DFT results

At the DFT-PBEsol level, CaGeS2 (Pm, #6) (cell parameters taken from CaGeSe2) shows a theoretical band gap of 0.94 eV.
According to mBEEF, Sr2CdTeO6 (Fm-3m, #225) has a m_h* (harmonic average over directions) of 1.389 m₀.
At the PET-MAD-S 1.6 (machine-learned potential) level, CaAgCu4 (F-43m, #216) shows a K_0 of 79 GPa.
At the DFT-r2SCAN level, ordered Cd0.4Zn0.6S0.8Se0.2 (R3m, #160) shows a conduction-band effective mass of 0.17 m₀.